Q: What does GGA-PBEsol give for a slab model of the (010) surface of SrAu₂AgGe (about 9 Å thick ({100} on the underlying tetragonal axes), with Sn for the outermost Ge)?
A: The mean distance to the nearest neighbour is 2.722 Å, the height between the outermost atoms is 8.340 Å and the distance from a replaced site to the nearest atom of the rest of the film is 2.657 Å.